Computed values

HSE06 predicts that a neutral Si vacancy (V<sub>Si</sub>) in GdAl<sub>2</sub>Si<sub>2</sub> (P-3m1, no. 164) (relative to the pure elements, supercell of 30 atoms) (remark: doubtful: it includes the strain energy of another functional's geometry) has a formation enthalpy of 1.87 eV.
optPBE-vdW predicts that a neutral Sc vacancy (V<sub>Sc</sub>) in Sc<sub>3</sub>Ru<sub>2</sub>In<sub>3</sub> (P31m, no. 157) (relative to the pure elements, supercell of 24 atoms) (remark: doubtful: it includes the strain energy of another functional's geometry) has a formation enthalpy of 2.91 eV.
WC predicts that a neutral Xe interstitial in BaMnZnF6 (P312) (27-atom cell, from the pure elements) (remark: doubtful: it includes the strain energy of another functional's geometry) has a formation enthalpy of 2.21 eV.
rev-vdW-DF2 gives a neutral Sr-on-Y antisite (Sr<sub>Y</sub>) (site 3 of 3) in SrY<sub>3</sub>In<sub>4</sub> (P4/mmm, no. 123) (relative to the pure elements, supercell of 32 atoms) (remark: doubtful: it includes the strain energy of another functional's geometry) a formation enthalpy of 0.43 eV.
PBEsol gives a neutral Se vacancy in Cu2BiInSe4 (I-42m) (32-atom cell, from the pure elements) a formation enthalpy of 1.53 eV.
HSE06 predicts that a neutral Cu vacancy (V<sub>Cu</sub>) (site 3 of 6) in Ag<sub>2</sub>Cu<sub>3</sub>In (P3m1, no. 156) (relative to the pure elements, supercell of 48 atoms) (remark: doubtful: it includes the strain energy of another functional's geometry) has a formation enthalpy of 0.78 eV.
HSE06 gives a neutral Si vacancy (V<sub>Si</sub>) in Sc<sub>2</sub>Co<sub>2</sub>Si (P-1, no. 2) (relative to the pure elements, supercell of 30 atoms) (remark: doubtful: it includes the strain energy of another functional's geometry) a formation enthalpy of 3.78 eV.
LAK predicts that a neutral O vacancy (V<sub>O</sub>) (site 5 of 6) in Al<sub>4</sub>GeSiO<sub>10</sub> (Amm2, no. 38) (relative to the pure elements, supercell of 48 atoms) (remark: doubtful: it includes the strain energy of another functional's geometry) has a formation enthalpy of 5.28 eV.